{"compound": "tetragonal CaGe2Ir2", "space_group": "I4/mmm, no. 139", "method": "phonons alone in r2SCAN, at 300 K", "electron mean free path at room temperature [nm]": 12.7}
{"compound": "tetragonal CdSiY", "space_group": "I4/mmm, no. 139", "method": "DFT-r2SCAN", "net magnetization [μ_B/atom]": 0.00}
{"compound": "tetragonal ClK2LiO", "space_group": "P4/mmm, no. 123", "method": "DFT-HSE06", "computed band gap [eV]": 3.73}
{"compound": "CsHgBi", "space_group": "P63/mmc", "method": "r2SCAN+rVV10", "cell volume per atom [Å³ per atom]": 41.8}
{"compound": "orthorhombic K2Te3 (potassium tritelluride)", "space_group": "Immm, no. 71", "system": "gap: HSE06, wavelength: 589, thickness: 500", "method": "r2SCAN with independent particles and HSE06's gap, at 589 nm", "optical birefringence at 589 nm": 7.915}
{"compound": "Sr3Ge2O4Te3", "space_group": "R3m", "method": "r2SCAN+rVV10", "net magnetization [μ_B/atom]": 0.00}
{"compound": "rhombohedral YI3 (yttrium iodide)", "space_group": "R-3, no. 148", "method": "r2SCAN+rVV10", "mass density [g/cm³]": 4.59, "energy relative to competing phases [meV atom⁻¹]": -215, "cohesive energy (E_coh) [eV per atom]": 3.78, "measured": "density = 4.62 g/cm³ (trigonal), cohesive energy = 3.46 eV per atom (heats of formation)"}
{"compound": "orthorhombic Bi2O4Pb", "space_group": "Cmc21, no. 36", "method": "r2SCAN+rVV10", "net magnetization [μ_B/atom]": 0.00}